Simulation summary

DFT (PBEsol) run on orthorhombic Al2IrPt (Cmmm) finished: V/N = 14 Å3/atom
r2SCAN+rVV10 run on tetragonal tungsten oxytetrachloride (WOCl4) (I4), +0.5% (001) biaxial strain finished: computed smallest valence-to-conduction band gap at the same k-point = 2.261 eV
BEEF-vdW run on cubic CSiY3 (Pm-3m) finished: computed energy band gap = 0.0 eV
DFT (r2SCAN) run on hexagonal CoPd5 (P-62m) finished: net spin moment = 0.6 μB/atom
DFT (PBEsol) run on trigonal Ag2Al3LiTe6 (P31m) finished: transverse wave speed cT in a polycrystalline solid = 1.714 km/s, θD^el = 193.4 K
DFT (r2SCAN) run on rhombohedral AgBaIn2 (R3m) finished: ρph(300 K) in the ab plane = 23.35 μΩ·cm, ρph(300 K) along c = 65.95 μΩ·cm, EPC constant λ = 0.483, electron mean free path at room temperature = 8.120 nm
MS2 run on gamma-titanium aluminide (P4/mmm) finished: electronic DOS in a window of about ±0.2 eV centered on the Fermi energy = 0.823 states/eV per atom, mean Fermi velocity ⟨vF⟩ = 3.925 10⁵ m/s
DFT (r2SCAN) run on monoclinic LuO4W (P2/c) finished: shortest O–X distance (X in the first shell) = 1.852 Å, d_max from O to its first coordination shell = 2.414 Å
hybrid DFT (HSE06) run on TaPd2 (Cmcm), -0.8% biaxial strain in the (001) plane finished: electronic DOS in a window of about ±0.2 eV centered on the Fermi energy = 0.324 states/eV per atom
hybrid DFT (HSE06) run on rhombohedral ordered Si0.5Ge0.25Sn0.25 (R3m), +1.6% (0001) biaxial strain finished: computed energy band gap = 0.4 eV
MACE-MPA-0 (machine-learned potential) run on hexagonal calcium zinc oxysulfide (CaZnOS) (P63mc), uniaxial strain ε = +0.75% along [11-20] finished: strain energy Es = 0.286 meV per atom, stress along the uniaxial loading direction (positive for tension) = 0.681 GPa
DFT (PBEsol) run on orthorhombic niobium monohydride (NbH) (Cccm) finished: formation energy = -0.3 eV per atom
PET-OMAD-S (machine-learned potential) run on Zn2Y2Cu2As3P (Cm), +2% biaxial strain in the (001) plane (remark: without LO-TO splitting) finished: highest-frequency Γ mode without LO–TO splitting = 289 1/cm
BLYP run on ZnVGe (P4/nmm) finished: V/N = 16 Å3/atom
DFT (r2SCAN) run on trigonal Al2As3In2P (P3m1) (remark: without LO-TO splitting) finished: highest-frequency Γ mode without LO–TO splitting = 427 1/cm
DFT (PBEsol) run on tetragonal B2CCuNiY (I-4m2) finished: ρ(300 K) = 29 μΩ·cm
rVV10 run on tetragonal CaInMgZn2 (I-4m2) finished: electronic DOS in a window of about ±0.2 eV centered on the Fermi energy = 0.518 states/eV per atom
r2SCAN+D3(BJ) run on rhombohedral ordered In0.5Ga0.5Se (R3m) finished: me* = 0.13 m_0
hybrid DFT (HSE06) run on Rb2NaInI4 (P2/m), -1.5% biaxial strain in the (100) plane finished: computed smallest valence-to-conduction band gap at the same k-point = 3.579 eV
DFT (r2SCAN) run on rhombohedral F6OsRb (R-3) finished: wavenumber of the lowest-lying optical phonon at the Brillouin zone centre (negative if imaginary) = 75.41 1/cm
DFT (PBEsol) run on monoclinic Ge4MnTi7 (C2/m) finished: electronic DOS in a window of about ±0.4 eV centered on the Fermi energy = 0.726 states/eV per atom, Voigt–Reuss–Hill shear modulus = 73.13 GPa, Young's modulus E in the Hill approximation = 188.4 GPa, highest zone-center phonon frequency of the computed cell = 364.2 1/cm, ν (Hill average) = 0.288, longitudinal sound velocity vl (polycrystalline) = 6.279 km/s
HSEsol run on kagome iron germanide finished: electronic DOS in a window of about ±0.2 eV centered on the Fermi energy = 0.316 states/eV per atom, spin polarisation in the vicinity of the Fermi level = -10.17 %, highest spin moment of any atom = 2.812 μB; vs measured: ordered moment = 1.67 μB (hexagonal, for Fe, 4.2 K)
B1WC run on tetragonal Cl4In2Se (I4/mmm) finished: V/N = 30 Å3/atom
DFT (PBEsol) run on tetragonal AlCa2LiO4 (I-42m) finished: V/N = 14 Å3/atom